First-principles data

r²SCAN gives the (112̄2) surface plane of AlB2-type ScB₂ a surface formation energy of 2.7 J m-2.